Relaxed structures from a DFT study of the aqueous cleavage of the Mo-O bond of MoO2(OH)-OMoO2OH (a cluster model of MoO3) by H2PO4⁻; 3 further explicit waters

They can include metastable forms and fragments. Learned potentials proposed many of the starting structures.

An intermediate (10 H, 2 Mo, 14 O and 1 P atoms, charge -1, singlet), relaxed in B3LYP-D4 in a continuum of water:
27
pbc="F F F"
O 2.227 -0.311 2.795
Mo 2.42 1.083 1.764
O 3.993 1.752 2.011
O 1.214 2.283 2.17
O 2.224 0.562 -0.036
Mo 1.034 0.198 -1.46
O 2.099 -0.51 -2.594
O 0.757 1.763 -2.059
O -0.541 -0.703 -2.665
O -3.001 0.907 0.014
P -1.673 0.754 0.678
O -1.79 -0.159 1.965
O -0.571 0.13 -0.179
O -1.21 2.184 1.171
O 0.176 -1.898 2.07
O -2.889 0.388 -2.612
O 0.99 -1.979 -0.551
H -2.892 1.232 -3.088
H -1.458 -0.259 -2.658
H 0.686 -2.02 0.391
H -0.301 -0.86 -3.592
H -1.062 -0.852 2.052
H 0.075 -2.701 2.604
H -0.295 2.215 1.587
H -2.996 0.626 -1.651
H 0.94 -1.394 2.454
H 1.845 -2.435 -0.58

An intermediate (10 H, 2 Mo, 14 O and 1 P atoms, charge -1, singlet), relaxed in B3LYP-D4 in a continuum of water:
27
pbc="F F F"
O -3.04 -0.536 -1.537
Mo -1.616 -0.743 -2.541
O -2.045 -0.433 -4.178
O -1.049 -2.365 -2.409
O -0.201 0.525 -2.081
Mo 1.201 0.404 -0.445
O 1.445 2.075 -0.646
O 2.322 -0.446 -1.399
O 1.905 0.232 1.292
O -2.695 -1.401 0.873
P -1.318 -0.878 1.416
O -1.659 0.528 2.041
O -0.744 -1.836 2.402
O -0.417 -0.639 0.166
O 0.414 1.724 3.053
O 1.922 -2.146 2.368
O 0.447 2.293 -3.848
H -2.928 -1.064 -0.056
H 2.001 -0.686 1.711
H -0.879 1.005 2.486
H 0.058 1.212 -2.789
H 1.085 1.246 2.51
H 0.592 1.466 3.971
H 2.266 -2.159 3.274
H 0.933 -2.132 2.458
H 0.867 1.886 -4.623
H 1.131 2.869 -3.468

An intermediate (10 H, 2 Mo, 14 O and 1 P atoms, charge -1, singlet), relaxed in B3LYP-D4 in a continuum of water:
27
pbc="F F F"
O -1.836 1.179 -3.667
Mo -0.943 0.429 -2.408
O 0.291 -0.563 -3.12
O -2.029 -0.565 -1.469
O -0.148 1.838 -1.319
Mo 1.292 1.633 0.466
O 1.027 3.531 0.465
O 1.898 1.34 2.028
O 2.651 1.602 -0.558
O 1.394 -2.63 0.186
P 0.414 -1.585 0.829
O -1.058 -2.017 0.455
O 0.614 -1.573 2.303
O 0.641 -0.229 0.102
O 1.146 -3.006 -2.349
O -0.941 0.233 3.57
O -0.825 1.775 1.418
H 1.288 -2.79 -0.818
H 0.436 -3.64 -2.537
H -1.468 -1.498 -0.307
H -0.299 2.763 -1.58
H 0.815 -2.135 -2.685
H 0.304 3.849 1.031
H -0.388 -0.499 3.193
H -1.809 -0.163 3.741
H -0.941 1.199 2.23
H -1.528 1.522 0.799

The products' complex (10 H, 2 Mo, 14 O and 1 P atoms, charge -1, singlet), relaxed in B3LYP-D4 in a continuum of water:
27
pbc="F F F"
O -1.709 -2.917 1.187
Mo -0.863 -3.253 -0.269
O -1.016 -4.91 -0.665
O -1.593 -2.271 -1.659
O 0.918 -2.856 -0.037
Mo 2.032 0.795 -1.129
O 2.807 -0.506 -1.95
O 2.607 0.868 0.507
O 2.407 2.29 -1.927
O -2.359 0.12 -1.053
P -1.272 1.081 -0.707
O -1.181 1.427 0.819
O 0.118 0.507 -1.139
O -1.491 2.45 -1.418
O 1.66 -1.351 1.881
O -0.943 -0.577 2.456
O 0.42 4.158 -1.365
H -1.918 -1.327 -1.453
H 1.218 3.607 -1.541
H -1.108 0.641 1.458
H 2.08 -0.559 1.476
H 1.242 -2.232 0.728
H 0.799 -1.026 2.228
H -1.336 -0.45 3.333
H -1.347 -1.394 2.083
H -0.735 3.144 -1.358
H 0.563 4.54 -0.484

The products' complex (10 H, 2 Mo, 14 O and 1 P atoms, charge -1, singlet), relaxed in B3LYP-D4 in a continuum of water:
27
pbc="F F F"
O -2.441 1.059 -2.58
Mo -0.917 0.444 -3.178
O -1.089 0.015 -4.838
O -0.477 -0.969 -2.225
O 0.436 1.75 -3.061
Mo 1.136 1.439 0.887
O 0.854 2.674 2.018
O 1.484 2.246 -0.585
O 2.868 0.918 1.494
O -1.736 -1.255 0.087
P -1.984 0.174 0.716
O -3.182 0.84 -0.063
O -2.28 0.046 2.165
O -0.746 1.041 0.376
O 1.454 -0.553 -0.255
O 1.203 -2.519 1.627
O 0.535 -0.052 2.584
H -1.298 -1.233 -0.815
H 3.347 0.293 0.924
H -2.98 0.966 -1.044
H 0.816 1.962 -2.171
H 1.394 -1.356 0.314
H 0.819 -0.694 -0.994
H 1.965 -3.026 1.951
H 0.479 -3.159 1.539
H 0.774 -0.988 2.377
H -0.433 -0.06 2.749

The reactants' complex (10 H, 2 Mo, 14 O and 1 P atoms, charge -1, singlet), relaxed in B3LYP-D4 in a continuum of water:
27
pbc="F F F"
O -0.638 1.963 0.797
Mo 0.97 2.38 0.213
O 2.157 1.498 1.12
O 1.236 4.061 0.468
O 1.124 2.006 -1.64
Mo 1.349 0.759 -3.021
O 2.503 -0.434 -2.631
O 2.046 1.672 -4.278
O -0.181 0.08 -3.848
O -1.879 -1.34 -2.353
P -1.344 -1.051 -0.994
O -1.47 -2.304 -0.062
O 0.164 -0.637 -1.082
O -2.115 0.132 -0.301
O -0.503 -1.895 2.314
O -1.084 0.577 3.148
O 1.69 -1.195 0.802
H -2.015 0.72 3.376
H -0.821 -0.534 -3.381
H 1.056 -1.505 1.49
H 0.824 -0.889 -0.288
H -1.153 -2.176 0.897
H -0.627 -2.552 3.015
H -1.542 0.843 0.132
H -0.933 1.122 2.341
H -0.778 -1.01 2.688
H 1.964 -0.29 1.078

The reactants' complex (10 H, 2 Mo, 14 O and 1 P atoms, charge -1, singlet), relaxed in B3LYP-D4 in a continuum of water:
27
pbc="F F F"
O 0.06 4.093 0.9
Mo 0.814 2.684 0.306
O 2.273 2.637 1.57
O 1.619 3.175 -1.117
O -0.716 1.809 -0.532
Mo -1.23 0.632 -1.871
O 0.188 -0.127 -2.565
O -2.086 1.485 -3.103
O -2.273 -0.614 -1.183
O 0.812 -4.226 0.08
P 0.302 -2.915 -0.367
O 1.109 -2.405 -1.62
O -1.225 -2.984 -0.743
O 0.444 -1.76 0.71
O 1.791 0.563 -0.128
O -1.747 -0.646 1.531
O -0.084 1.431 2.049
H 0.781 -1.537 -2.013
H -2.199 -0.601 0.658
H 0.58 1.044 2.64
H -1.664 -2.099 -0.956
H -2.365 -1.053 2.158
H 1.345 -0.208 0.287
H -0.419 -1.417 1.115
H 2.926 1.935 1.41
H 1.708 0.39 -1.083
H -0.743 0.716 1.865
